DFT results

1. monoclinic PtSi2As2 (Cc): DFT-r2SCAN magnetic moment 0.00 μB per atom
2. K2Mg2BiSb2 (P4/nmm): DFT-r2SCAN smallest principal plasma frequency ħω_p 0.06 eV, total solar absorptance of a smooth, flat surface 54 %, localized surface plasmon resonance quality factor −ε1/ε2 at 555 nm 0.00, reflectivity at 555 nm 11 %, light transmittance τv of a layer of thickness 10 nm under daylight illumination 92 %, reflectance difference between polarizations at 555 nm 18 points